First-principles data

Q: What does LAK on r²SCAN geometries give for an O atom (bonded to 3 In and 1 Ga; 3.51 Å from the defect) at interstitial H (charge -1; as a hydroxyl; nearest metals Zn at 2.5 Å, Ga at 2.5 Å, Ga at 2.6 Å, Zn at 2.9 Å and Ga at 3.1 Å) in amorphous In-Ga-Zn oxide (In:Ga:Zn = 1:2:1) (remark: such values missed their lab check; a learned potential made the glass; it may ionize in a larger cell; metals trap two of the electrons, and in HSE06 such forms are almost never as stable as charge +1; includes a lasting rearrangement of the glass)?
A: The NQCC C_Q for ¹⁷O is 3.22 MHz.